rhombohedral Ba2BiSbO6 / PBEsol0 / computed band gap: 3.43 eV
trigonal Ta4Zr2C3 [P3m1, no. 156] / r2SCAN+SOC / computed band gap: 0.00 eV
HgMg4S5 [I-4m2] / r2SCAN / static relative permittivity: 8.7
monoclinic Au2AsPO8 [C2, no. 5], +1.2% uniaxial strain along [010] / PET-OMat-S (machine-learned potential) (remark: doubtful: it relaxed to a cell whose proportions differ from the given one's by over 8%) / total energy per atom referenced to zero strain: 0.040 meV per atom / tension-positive uniaxial stress: 0.077 GPa
orthorhombic Mg2ZnCdPt2O8 [Imm2, no. 44] / PBE0 / average volume per atom: 11.6 Å³ per atom
orthorhombic LaCuC2 [Amm2, no. 38] / PBEsol / DOS near EF (about ±0.2 eV): 0.274 states/eV per atom / avg. Fermi velocity vF: 4.264 10⁵ m/s / direction-averaged Drude plasma frequency: 3.382 eV / direction-averaged ρλ: 22.13 10⁻¹⁶ Ω m²
tetragonal YRh2PtB [P4/mmm, no. 123], on the lattice of LaRh2PtB / PBEsol / DOS near EF (about ±0.2 eV): 0.065 states/eV per atom
Pb4S3Se [P4/mmm] / PBEsol / average volume per atom: 26.4 Å³ per atom